First-principles data

YScO₃ [Pmn2₁] | r2SCAN | average bond length from Y to its 7 closest atoms 2.338 Å
Y₂C₃N₆ [C2/m] | r2SCAN | average bond length from Y to its 7 closest atoms 2.429 Å